DFT results

[transition-state theory on rev-vdW-DF2//r2SCAN+rVV10] α-cristobalite SiO2(101) at a hydroxyl coverage of 4.9 nm⁻² (one OH per silanol Si), reaction O-Ti(OMe)3* + H2O → O-Ti(OH)(OMe)2* + MeOH (co-reactant's ligand exchange; following O-H* + Ti(OMe)4 → O-Ti(OMe)3* + MeOH; the grafted Ti is bonded to one O and one OH of the surface), 1.63 nm² cell (remark: r2SCAN+rVV10 missed its lab check on barriers; the products lie above the transition state): log10 of the pseudo-first-order rate constant (s⁻¹) for reaction of a free site with the gas at 1 Torr and 400 °C = 4.6, log10 k for the surface reaction of the adsorbed reactant (k in s⁻¹, 100 °C) = 9.3, log10 k for the surface reaction of the adsorbed reactant (k in s⁻¹, 200 °C) = 9.8, log10 k for the surface reaction of the adsorbed reactant (k in s⁻¹, 300 °C) = 10.2, log10 k for the surface reaction of the adsorbed reactant (k in s⁻¹, 400 °C) = 10.5